Simulation summary

Q: What does DFT (r2SCAN) give for InGeI3 (space group Cmcm)?
A: The formation enthalpy is -0.52 eV/atom.

Q: What does DFT-PBEsol give for a neutral native Cu interstitial in tetragonal Sr₂Cu₄ZnSi₃ (space group P4̄m2, #115) (30-atom supercell)?
A: The density of states N(E) averaged over approximately EF ± 0.4 eV is 0.386 states/eV per atom.

Task: estimate the DFT-PBEsol result for the (100) surface of TaSn2 (space group Fddd) (4.2 Å film).
Answer: calculated E_gap 0.00 eV

Q: What does r²SCAN+D3(BJ)+SOC give for monoclinic Ca₂In₂Bi₃(100) surface (space group C2/m, #12) (film 8.1 angstroms in thickness) (remark: doubtful: it includes the strain energy of another functional's geometry)?
A: The surface energy per unit area is 0.58 J/m^2.

Task: estimate the DFT-PBEsol result for Cu4MnTe3Se (space group Cm).
Answer: average volume per atom 21.4 A^3/atom

Q: What does rSCAN give for a neutral Ru-on-W antisite in cubic Ta₂WRu (space group Fm3̄m, #225) (32-atom simulation cell, with respect to the elemental phases) (remark: doubtful: it includes the strain energy of another functional's geometry)?
A: The E_form is -0.38 eV.

Task: estimate the vdW-DF-cx result for orthorhombic Tl₂LiAgIBrCl₂ (space group Pmm2, #25) (remark: doubtful: the cell and its end members may not have kept one structure).
Answer: mixing energy relative to Tl₂LiAgBr₂Cl₂ and Tl₂LiAgI₂Cl₂ in the Pmm2 structure -3.819 meV per atom

Q: What does DFT (r2SCAN) give for neutral O at an interstitial site in hexagonal americium trichloride (AmCl₃) (space group P6₃/m, #176) (24-atom supercell) (remark: doubtful: the cell isn't fully relaxed)?
A: The density of states N(E) averaged over approximately EF ± 0.4 eV is 0.607 states/eV per atom, the spin polarisation near the Fermi level is 100 %, the total magnetic moment per cell is 34 μ_B and the largest single-site spin moment (m_max) is 5.874 μ_B.